With rev-vdW-DF2, we obtain for the band of the antisymmetric C-H stretch of CH3 bonded to N (the lower in wavenumber of 2 such; 2 modes per cell) at the reacting site before the step O-Hf(C5H5)(NMe2)(OH)* + H2O → O-Hf(C5H5)(OH)2* + HNMe2 (earlier: HfCp(NMe2)3 binds at O-H and loses NMe2 as HNMe2, then H2O replaces the grafted group's NMe2 with OH, releasing HNMe2) on alpha-cristobalite SiO2 (101) surface carrying 4.9 × 10¹⁴ single silanols/cm² (lateral cell size 1.6 nm²) an average length of the stretching bonds of 1.109 Å.

With GGA-PBEsol, we obtain for the band of the Mo-Cl stretch of Cl bonded to Mo (one mode per cell) at the reacting site before the step MoO2Cl* → MoO2* + Cl* (earlier: MoO2Cl2 dissociates at its bond to Cl) on Ir(111) (clean) (lateral cell size 1.0 nm²) an average length of the stretching bonds of 2.246 Å.

With GGA-PBEsol, we obtain for the band of the Si-H stretch of SiH bonded to Ge and two Si (one mode per cell) at the reacting site after the step SiH3CH3(g) → SiH2CH3* + H* (at two bonded surface atoms (bare Ge and bare Ge)) on otherwise H-covered Si(110) (1.3 nm² cell) (remark: the product may have lower forms) an average length of the stretching bonds of 1.509 Å.

Calculations on the band of the antisymmetric Ru-N stretch of N bonded to two C and two Ru (mixed with the skeletal bend at N bonded to two C and two Ru; one mode per cell) at the reacting site after the step NMe2* → MeN=CH2* + H* (earlier: NMe2 is adsorbed alone) on Ru(0001) (clean) (lateral cell size 1.0 nm²) with rev-vdW-DF2 (remark: the product may have lower forms) yield an average length of the stretching bonds of 2.105 Å.

With GGA-PBEsol, we obtain for the band of the C-C stretch of CH bonded to two C and Hf (mixed with the bend of CH bonded to two C and Hf; C-C stretch of CH3 bonded to C; the 4th highest in wavenumber of 4 such; one mode per cell) at the reacting site after the step O-H* + Hf(MeCp)2Me(OMe) → O-Hf(MeCp)2(OMe)* + CH4 on hydroxylated α-Al2O3(0001), with 15.3 bridging OH per nm² (1.4 nm² cell) (remark: the product may have lower forms) an average length of the stretching bonds of 1.416 Å.

With GGA-PBEsol, we obtain for the band of the C-C stretch of CH2 bonded to C and Si (mixed with the C-C stretch of CH3 bonded to C; rock of CH3 bonded to C; the lower in wavenumber of 2 such; one mode per cell) at the reacting site after the step N-H* + Si(nPr)(OMe)3 → N-Si(nPr)(OMe)2* + MeOH on β-Si3N4(0001) with 6.0 NH2 and 6.0 NH per nm² (1.5 nm² cell) (remark: the product may have lower forms) an average length of the stretching bonds of 1.528 Å.

With GGA-PBEsol, we obtain for the band of the symmetric C-H stretch of CH3 bonded to C (one mode per cell) at the reacting site after the step Pt(MeCp)Me3 → Pt(MeCp)Me2* + Me* on Mo(110) (clean) (lateral cell size 1.1 nm²) (remark: other bonds also changed, which the equation doesn't show; the product may have lower forms) an average length of the stretching bonds of 1.109 Å.

With rev-vdW-DF2, we obtain for the band of the antisymmetric Hf-O stretch of O bonded to four Hf (one mode per cell) at the reacting site after the step HfCl3* → HfCl2* + Cl* (earlier: HfCl4 dissociates at its bond to Cl) on adsorbate-free monoclinic HfO2(-111) (lateral cell size 1.3 nm²) (remark: the product may have lower forms) an average length of the stretching bonds of 2.115 Å.

Calculations on the band of the symmetric C-H stretch of CH3 bonded to C (one mode per cell) at the reacting site after the step O-H* + ZnEt2 → O-ZnEt* + C2H6 on a-InGaZnO4 with 6.9 surface OH sites per nm² (lateral cell size 1.2 nm²) with r2SCAN+rVV10 (remark: one small patch, and a learned potential made the glass; the product may have lower forms) yield an average length of the stretching bonds of 1.096 Å.

With rev-vdW-DF2, we obtain for the band of the antisymmetric Si-C stretch of CH3 bonded to Si (mixed with the rock of CH3 bonded to Si; 2 modes per cell) at the reacting site after the step O-H* + SiMe3(NMe2) → O-SiMe3* + HNMe2 on hydroxylated (0001) surface of hexagonal La2O3 with 10.0 OH groups per square nanometer (lateral cell size 1.2 nm²) (remark: one of several forms of this termination; the product may have lower forms) an average length of the stretching bonds of 1.890 Å.

With rev-vdW-DF2, we obtain for the band of the symmetric W-C stretch of C bonded to O, Ru and three W (mixed with the Ru-C stretch of C bonded to O, Ru and three W; one mode per cell) at the reacting site after the step Ru(dmbd)(CO)3 → Ru(dmbd)(CO)2* + CO* (dmbd = 2,3-dimethylbutadiene) on W(110) (clean) (lateral cell size 1.1 nm²) (remark: the product may have lower forms) an average length of the stretching bonds of 2.173 Å.